Computed values

When orthorhombic ZrNb7In20 (No. 38) is calculated with DFT-r2SCAN, the modulus of rigidity (G) is 60 GPa and the Young's modulus E is 149 GPa.
When hexagonal CsLi3Ba4Sb3 (No. 187) is calculated with r²SCAN+rVV10, the modulus of rigidity (G) is 9 GPa and the Young's modulus E is 23 GPa.
When tetragonal W5As4 (No. 87) is calculated with DFT-PBEsol, the modulus of rigidity (G) is 98 GPa and the Young's modulus E is 251 GPa.
When scheelite-type calcium tungstate is calculated with DFT-r2SCAN, the modulus of rigidity (G) is 38 GPa and the Young's modulus E is 100 GPa. Experiment gives CaWO4 (I41/a) a shear modulus of 37.4 GPa (scheelite, single crystal, 298 K, isotropic average) and a Young's modulus of 96 GPa.
When Ta2IrC2 (I4/mmm) is calculated with DFT-PBEsol, the modulus of rigidity (G) is 154 GPa and the Young's modulus E is 397 GPa.
We ran r²SCAN+rVV10 on Cs3Li2CuTe3 (Cmme) and found that its modulus of rigidity (G) is 7 GPa and its Young's modulus E is 19 GPa.
When AgTaMoS4 (Cmcm) is calculated with DFT-r2SCAN, the modulus of rigidity (G) is 31 GPa and the Young's modulus E is 82 GPa.
When cubic AlRhF6 (No. 225) is calculated with DFT-r2SCAN, the modulus of rigidity (G) is 57 GPa and the Young's modulus E is 149 GPa.